Computed values

According to r²SCAN+U, NaDyNiWO6 (P21) (at 300 K) has a cutoff frequency for 50% of the phonon heat transport of 49 cm⁻¹ and a cutoff frequency for 90% of the phonon heat transport of 127 cm⁻¹.

According to r²SCAN+SOC, electron transport in Al7S10 (R32) has a Seebeck coefficient α for a doping density of 1e+18/cm³ at 900 K of -678 uV/K, a Seebeck coefficient α for a doping density of 1e+19/cm³ at 900 K of -480 uV/K, a Seebeck coefficient α for a doping density of 1e+20/cm³ at 900 K of -282 uV/K and a Seebeck coefficient α for a doping density of 1e+21/cm³ at 900 K of -89 uV/K.